Computed values

At the ωB97M-V//ωB97X-D3(BJ) level, the gas-phase dissociation LaCp2Br⁻ → LaCpBr + Cp⁻ (remark: not checked against measurements) shows a reaction energy for dissociation at 0 K of 3.36 eV.

According to ωB97M-V//ωB97X-D3(BJ), Cr(C₆H₆)(CO)₂⁺ formation via neutral loss of CO from Cr(C₆H₆)(CO)₃⁺ in the gas phase (remark: not checked against measurements; far from the other functionals; the double hybrid and the other functionals disagree) has a reaction energy for dissociation at 0 K of 0.98 eV.